Computed values

At the r²SCAN level, Au3Rh2Hf3 [No. 189] shows a nearest neighbours (Hf–Rh) of 2.70 Å and a nearest neighbours (Rh–Au) of 2.85 Å.
At the r2SCAN+rVV10 level, Mo2WSe2S4 [No. 187] shows an energy above hull of 41 meV/atom, a cohesive energy of 5.08 eV/atom, a density of 6.27 g/cm³ and a formation energy with spin-orbit coupling of -0.838 eV/atom.
At the HSE06 level, TiFeBa2O6 [No. 156] shows a sizes of the largest moments within atomic spheres (Fe) of 3.96 μB and a sizes of the largest moments within atomic spheres (O) of 0.20 μB.
At the r²SCAN level, Al2Ir2FeTi2Mg [No. 115] shows a plasma frequency of 2.50 eV, a rms Fermi velocity of 2.74 ×10⁵ m/s, a resistivity times mean free path of 22.7 ×10⁻¹⁶ Ω m², a lowest plasma frequency of 2.30 eV, a highest plasma frequency of 2.60 eV and a resistivity times mean free path along best axis of 20.9 ×10⁻¹⁶ Ω m².
According to r²SCAN, Pt3SrSb2 [No. 12] has an electrons per atom (filled shells, Pt 5d) of 9.2, a band centre from the Fermi level (filled shells, Pt 5d) of -3.33 eV, an electrons per atom (filled shells, Sb 5s) of 1.7, a band centre from the Fermi level (filled shells, Sb 5s) of -10.14 eV, an electrons per atom (filled shells, Sb 5p) of 3.5 and a band centre from the Fermi level (filled shells, Sb 5p) of -4.16 eV.
At the r²SCAN level, Zn2PdMg [No. 139] shows an absorption of a small sphere in water (400 to 700 nm) of 15 μm²/μm³ and an absorption of a small sphere in water (700 to 1350 nm) of 3.9 μm²/μm³.
According to r2SCAN+U, FeCaAs2O7 [No. 14] has an electron mass (at 13° from the normal to the bc plane) of 0.45 m_e, an electron mass (at 13° from c) of 0.49 m_e and an electron mass (along b) of 0.53 m_e.
According to r2SCAN+rVV10, ScLa2Sb2 [No. 127] has a sizes of spin moments (with spin-orbit coupling, Sc) of 0.27 μB and a net spin moment (with spin-orbit coupling) of 0.85 μB per formula unit.
At the r²SCAN level, IrCo2Hf5 [No. 140] shows a colour CIELAB (L*) of 79, a colour CIELAB (a*) of -1, a colour CIELAB (b*) of 2 and a colour CIELAB (C*) of 2.
At the r²SCAN level, Y5Au4Al [P4/mmm] shows a formation energy of -0.82 eV/atom.
According to r2SCAN+rVV10, AlAu2BaSe4 [No. 23] has a unscreened plasma energy of free electrons of 2.18 eV, a least unscreened plasma energy over polarisations of 2.13 eV, a lowest plasmon of 13.59 eV, a sunlight absorbed by an opaque piece of 74 %, a daylight through a 10 nm film of 71 % and a width of hyperbolic range of 0.00 eV.
At the r²SCAN level, Sc3ZrC2Te2 [P3m1] shows a states at the Fermi level of 0.46 per eV per atom.
At the r2SCAN+rVV10 level, aluminum oxyhydroxide [No. 36] shows an elastic constant (C11) of 362 GPa, an elastic constant (C12) of 21.0 GPa, an elastic constant (C13) of 91.1 GPa, an elastic constant (C22) of 133 GPa, an elastic constant (C23) of 74.7 GPa and an elastic constant (C33) of 332 GPa.
According to r²SCAN, LaBC [No. 19] has a nearest neighbours (B–C) of 1.46 Å and a nearest neighbours (La–C) of 2.61 Å.
According to r²SCAN, SrSi6N8 [No. 44] has a bulk modulus of 162 GPa.
At the r2SCAN+U+rVV10 level, VUKCl6 [No. 163] shows a distance to the next valence band of its spin of 0.00 eV.